Calculated properties

HSE12s gives Zr4AlIn in Pmma (remark: doubtful: it includes the strain energy of another functional's geometry) an energy relative to the P-6m2 ordering of -0.868 meV atom⁻¹.
PET-OMat-S (machine-learned potential) predicts that LiSr2AgP2 in Pmma has an energy relative to the P-6m2 ordering of 0.342 meV atom⁻¹.